First-principles data

Compound  Case  Theory  Remark  Log10 of the rate of crossing the barrier in s⁻¹ (from the gas at 1 Torr, per free site, 300 °C)  Log10 of the rate of crossing the barrier in s⁻¹ (from the gas at 1 Torr, per free site, 400 °C)
hydroxylated α-cristobalite SiO2(101) with 4.9 single silanols per nm²  reaction O-Mn(EtCp)* + HCOOH → O-Mn(O2CH)* + EtCpH (co-reactant's ligand exchange; following O-H* + Mn(EtCp)2 → O-Mn(EtCp)* + EtCpH; the grafted Mn is bonded to one O and one OH of the surface), 1.63 nm² cell  transition-state theory on RPBE//r2SCAN+rVV10  r2SCAN+rVV10 missed its lab check on barriers; this method's largest rise lies between other states  2.5  2.3